Calculated properties

| compound | space group | case | theory | result |
|---|---|---|---|---|
| diamond (carbon) | - | substitutional Be adjacent to substitutional Mg (BeC–MgC), charge +1, spin 1/2, about Cs symmetry, nucleus: C with 4 C at 1.54 to 1.55 Å, 2.39 Å from the atom with the most spin, mean of 2 alike | DD-PBE0 on HSE06 geometries | isotropic HFCC for ¹³C 19.5 MHz; b(¹³C) (where A∥ = a + 2b) 4.51 MHz; spin-up minus spin-down electron count in the atom's Voronoi cell 0.032 electrons |
| 4H-SiC | P63mc | Be on Si's site, 4H polytype, charge -1, spin 1/2, on the hexagonal site of Si, about Cs symmetry, nucleus: C with 1 Be at 1.83 Å and 3 Si at 1.85 to 1.86 Å, 3.21 Å from the atom with the most spin, mean of 2 alike | HSE06 | isotropic HFCC for ¹³C 10.1 MHz; b(¹³C) (where A∥ = a + 2b) 4.83 MHz; spin-up minus spin-down electron count in the atom's Voronoi cell 0.043 electrons; l = 0 projected spin population in the atom's PAW sphere 0.003 electrons; p contribution to the site's PAW-sphere spin magnetisation 0.025 electrons |